Calculated properties

With r2SCAN+rVV10, we obtain for the reaction O-H* + SiMe3(OMe) → O-SiMe3* + MeOH (first ligand exchange) on hydroxylated α-Al2O3(0001), with 15.3 bridging OH per nm² (1.37 nm² cell) (remark: this method missed its lab check on barriers; the path ends above the lowest product, and the step's own rise may be far lower) an overall barrier (largest rise from any state to a later one, desorption included) of 2.31 eV. Calculations on Pd2Al3 intermetallic (space group P-3m1, No. 164) (D5_13, tensile loading in the [2-1-10] direction under uniaxial stress) with DFT-r2SCAN (remark: this method missed its lab check; in r2SCAN an instability sets in before the peak) yield an ideal tensile strength (first peak of the true stress) of 21.3 GPa and a ratio of the ideal strength to the Young's modulus of 0.112.